compound & symmetry & theory & result & measured \\
\hline
Au2Sn2Si3P6 & I-42m & r2SCAN+rVV10 & calculated density 5.69 g/cm^3; cohesive energy Ec 4.02 eV atom⁻¹; density of states at the Fermi energy 0.039 per eV per atom & - \\
PmMgGe & I4/mmm & r²SCAN & calculated density 5.70 g/cm^3; signed distance to the hull of all other phases (positive above) -20 meV per atom; density of states at the Fermi energy 0.42 per eV per atom & - \\
CoNiBe2 & P4/mmm & r²SCAN & calculated density 6.59 g/cm^3; signed distance to the hull of all other phases (positive above) -1 meV per atom; cohesive energy Ec 4.59 eV atom⁻¹; density of states at the Fermi energy 0.39 per eV per atom & - \\
KVCl6 & R-3 & r2SCAN+rVV10 & calculated density 2.61 g/cm^3; signed distance to the hull of all other phases (positive above) 26 meV per atom; cohesive energy Ec 3.25 eV atom⁻¹ & - \\
zinc-blende HgSe & F-43m & r²SCAN & calculated density 7.86 g/cm^3; cohesive energy Ec 1.75 eV atom⁻¹; density of states at the Fermi energy 0.008 per eV per atom & density = 8.26 g/cm³ (298 K), cohesive energy = 344 kJ/mol (heats of formation) \\
β-lithium nitride & - & r²SCAN & calculated density 1.71 g/cm^3; signed distance to the hull of all other phases (positive above) 15 meV per atom & Li3N (P6/mmm): density = 1.28 g/cm³ \\
LiIr2SnGe2 & P6_3/mmc & PBEsol & calculated density 11.59 g/cm^3; signed distance to the hull of all other phases (positive above) 9 meV per atom; density of states at the Fermi energy 0.28 per eV per atom & - \\
CsNi3ScHf2Te6 & P31m & r²SCAN & calculated density 5.59 g/cm^3; signed distance to the hull of all other phases (positive above) -11 meV per atom; cohesive energy Ec 4.43 eV atom⁻¹ & - \\
Nb3Re2N4 & P6_3/mmc & r²SCAN & calculated density 11.82 g/cm^3; signed distance to the hull of all other phases (positive above) 66 meV per atom; cohesive energy Ec 6.84 eV atom⁻¹; density of states at the Fermi energy 0.14 per eV per atom & - \\
WZ aluminum arsenide & - & r²SCAN & calculated density 3.70 g/cm^3; signed distance to the hull of all other phases (positive above) 6 meV per atom; cohesive energy Ec 3.85 eV atom⁻¹ & AlAs (F-43m): density = 3.79 g/cm³ (298 K), cohesive energy = 178 kcal/mol (four-coordinate structure) \\
MoON & Pc & r²SCAN & calculated density 6.16 g/cm^3; cohesive energy Ec 5.42 eV atom⁻¹; density of states at the Fermi energy 0.261 per eV per atom & - \\
Sr7LaPt2 & Cmmm & r²SCAN & calculated density 4.22 g/cm^3; signed distance to the hull of all other phases (positive above) 15 meV per atom; cohesive energy Ec 3.27 eV atom⁻¹; density of states at the Fermi energy 0.71 per eV per atom & - \\
MgInN2 & I-42d & r2SCAN+rVV10 & calculated density 4.82 g/cm^3; signed distance to the hull of all other phases (positive above) 404 meV per atom; cohesive energy Ec 3.59 eV atom⁻¹; density of states at the Fermi energy 0.46 per eV per atom & - \\
erbium oxyselenide & P-3m1 & r²SCAN & calculated density 8.91 g/cm^3; signed distance to the hull of all other phases (positive above) -87 meV per atom & - \\
YAg3Pd3O8 & R-3m & r2SCAN+rVV10 & calculated density 6.18 g/cm^3; signed distance to the hull of all other phases (positive above) 104 meV per atom; cohesive energy Ec 4.30 eV atom⁻¹; density of states at the Fermi energy 0.09 per eV per atom & - \\
TlBiTi2O6 & R3m & r²SCAN & calculated density 7.73 g/cm^3; signed distance to the hull of all other phases (positive above) 93 meV per atom; cohesive energy Ec 5.43 eV atom⁻¹ & - \\
NaCaNi2H6 & Fm-3m & PBEsol & calculated density 3.87 g/cm^3; signed distance to the hull of all other phases (positive above) -23 meV per atom; density of states at the Fermi energy 0.16 per eV per atom & - \\
ScMg9N2 & R3m & PBEsol & calculated density 2.16 g/cm^3; signed distance to the hull of all other phases (positive above) 32 meV per atom; density of states at the Fermi energy 0.27 per eV per atom & - \\
NiPtAl2Si2 & P-4m2 & r²SCAN & calculated density 6.73 g/cm^3; signed distance to the hull of all other phases (positive above) 30 meV per atom; cohesive energy Ec 5.14 eV atom⁻¹; density of states at the Fermi energy 0.23 per eV per atom & - \\
ordered Ta0.5Nb0.5N & Pm & r²SCAN & calculated density 10.96 g/cm^3; signed distance to the hull of all other phases (positive above) 6 meV per atom; cohesive energy Ec 7.31 eV atom⁻¹; density of states at the Fermi energy 0.09 per eV per atom & - \\
ordered Hf0.5Ti0.5S3 & P-1 & rev-vdW-DF2 & calculated density 4.47 g/cm^3; signed distance to the hull of all other phases (positive above) 8 meV per atom & - \\
skutterudite Sn3Ir2S3 & R-3 & r2SCAN+rVV10 & calculated density 8.37 g/cm^3; signed distance to the hull of all other phases (positive above) -36 meV per atom; cohesive energy Ec 4.92 eV atom⁻¹ & IrSn1.5S1.5 (alloy, skutterudite-type): density = 8.42 g/cm³ (298 K, X-ray diffraction) \\
YbLu3AlSiO9 & P21/c & r²SCAN & calculated density 7.66 g/cm^3; cohesive energy Ec 6.81 eV atom⁻¹ & - \\
r-BS & R-3m & r2SCAN+rVV10 & calculated density 2.59 g/cm^3; signed distance to the hull of all other phases (positive above) -43 meV per atom; cohesive energy Ec 5.18 eV atom⁻¹ & - \\